HSE06+D3 predicts that ordered W0.125Mo0.875F6 (Im-3m) has an enthalpy of formation of -2.48 eV atom⁻¹.

r2SCAN predicts that Mg3Ir5B2 (P4/mbm) has an enthalpy of formation of -0.48 eV atom⁻¹.

r²SCAN+rVV10 predicts that ordered Hg0.75Zn0.25Se (I-42m) has an enthalpy of formation of -0.37 eV atom⁻¹.

r²SCAN+rVV10 predicts that ThFe2SiC (Cmcm) (NSP calculation) has an enthalpy of formation of -0.34 eV atom⁻¹.